Computed values

## orthorhombic PtGe(001)/orthorhombic Ti<sub>9</sub>Se<sub>2</sub>(100) interface
r2SCAN+rVV10 results
work of separation (WoS): 3.79 J m⁻²
shortest interfacial contact distance: 2.50 Å
work function difference (PtGe minus Ti<sub>9</sub>Se<sub>2</sub>): 0.87 eV

## rock-salt ThSe(100)/orthorhombic ScAlO<sub>3</sub>(100) interface
r2SCAN+rVV10 results
remark: this method failed a lab check: work of separation
work of separation (WoS): 1.18 J m⁻²

## interface between PdH and AlGaN<sub>2</sub>(0001)
r2SCAN with HSE06 band edges results
remark: this method failed its lab check
barrier height Φ<sub>Bn</sub>: 2.44 eV
barrier height Φ<sub>Bp</sub>: 1.74 eV

## cubic TiW(110) [bcc (110)]/palmierite-type Ba<sub>3</sub>V<sub>2</sub>O<sub>8</sub>(01-12) interface
r2SCAN+rVV10 results
remark: this method failed a lab check: work of separation
work of separation (WoS): 1.48 J m⁻²

## hexagonal Al<sub>5</sub>C<sub>3</sub>N(0001) on a cubic GaSb(111)A substrate
r2SCAN+rVV10 with HSE06 band edges results
VBM of Al<sub>5</sub>C<sub>3</sub>N relative to GaSb: -1.57 eV
CBM of Al<sub>5</sub>C<sub>3</sub>N relative to GaSb: 0.12 eV

## orthorhombic W<sub>2</sub>C(101)/hexagonal InN(0001)A interface
r2SCAN+rVV10 results
remark: this method failed a lab check: work of separation
work of separation (WoS): 3.72 J m⁻²

## hexagonal Ru(0001)/tetragonal ZrO<sub>2</sub>(101) interface
r2SCAN+rVV10 results
shortest interfacial contact distance: 2.09 Å
interface dipole barrier: 0.60 eV

## delafossite PtCoO<sub>2</sub>(0001)/rock-salt NaI(100) interface
r2SCAN+rVV10 results
remark: this method failed a lab check: work of separation
work of separation (WoS): 1.21 J m⁻²

## TiAl(101) on a Mo<sub>2</sub>N(101) substrate
r2SCAN+rVV10 results
remark: this method failed its lab check
interfacial cleavage energy: 4.23 J m⁻²
W<sub>adh</sub> (upper limit 2 × metal surface energy): 4.09 J m⁻²
equilibrium contact angle: 0 °

## interface between Ca<sub>5</sub>Au<sub>3</sub> and Si(110)
r²SCAN results
specific interfacial energy: 0.38 J m⁻²

## CoAl(110) on a MgF<sub>2</sub>(100) substrate
r2SCAN+rVV10 with HSE06 band edges results
barrier height Φ<sub>Bn</sub>: 2.94 eV

## AlAs/Al0.125Ga0.875As on GaAs(110)
HSE06 + spin-orbit coupling results
CBM of Al<sub>0.125</sub>Ga<sub>0.875</sub>As relative to AlAs: -0.020 eV
VBM of AlAs relative to Al<sub>0.125</sub>Ga<sub>0.875</sub>As: -0.508 eV
calculated band gap of AlAs: 1.969 eV
calculated band gap of Al<sub>0.125</sub>Ga<sub>0.875</sub>As: 1.441 eV